crystal & case & functional & remark & result \\
\hline
amorphous Ga-Zn oxide (Ga:Zn = 1:2) & hydroxyl's O at interstitial H (charge +1) & LAK with a full core hole on r2SCAN geometries & such values missed their lab check; a learned potential made the glass; most sites include a lasting rearrangement of the glass & shift of the centroid of the O K-edge absorption (relative to the same atom without the defect, mean over the 3 sites where it's bonded to 2 Zn) 0.93 eV; shift of the centroid of the O K-edge absorption (relative to the same atom without the defect, mean over the 9 sites where it's bonded to 3 Zn) 0.81 eV \\
a-InZnO (In:Zn = 1:1) & O atom (of those within 4 Å) whose 1s level changes most at an O vacancy (charge +2) & r2SCAN with a full core hole & such values missed their lab check; a learned potential made the glass; some sites aren't minima in HSE06; some sites include a lasting rearrangement of the glass & shift of the centroid of the O K-edge absorption (relative to the same atom without the defect, mean over 32 sites) -0.05 eV; shift of the centroid of the O K-edge absorption (relative to the same atom without the defect, lowest of 32 sites) -0.72 eV; shift of the centroid of the O K-edge absorption (relative to the same atom without the defect, highest of 32 sites) 0.40 eV; scatter (1σ) of the shift of the centroid of the O K-edge absorption (over 32 sites) 0.25 eV; shift of the centroid of the O K-edge absorption (relative to the same atom without the defect, mean over the 9 sites where it's bonded to 2 In and 2 Zn) -0.05 eV; shift of the centroid of the O K-edge absorption (relative to the same atom without the defect, mean over the 4 sites where it's bonded to 3 In) 0.13 eV \\
a-InGaZnO4 & hydroxyl's O at interstitial H (charge +1) & LAK with a full core hole on r2SCAN geometries & such values missed their lab check; a learned potential made the glass; some sites aren't minima in HSE06; some sites include a lasting rearrangement of the glass & shift of the centroid of the O K-edge absorption (relative to the same atom without the defect, mean over the 4 sites where it's bonded to 2 In) 0.96 eV; shift of the centroid of the O K-edge absorption (relative to the same atom without the defect, mean over the 7 sites where it's bonded to 2 In and 1 Ga) 0.96 eV; shift of the centroid of the O K-edge absorption (relative to the same atom without the defect, mean over the 9 sites where it's bonded to 1 In and 1 Ga) 1.02 eV \\